Simulation summary

When Y4AsPSe3 (P-6m2) is calculated with HSEsol (remark: doubtful: it includes the strain energy of another functional's geometry), the alloy formation enthalpy from the P-6m2 parent compounds Y4As2Se3 and Y4P2Se3 is -7.490 meV atom⁻¹.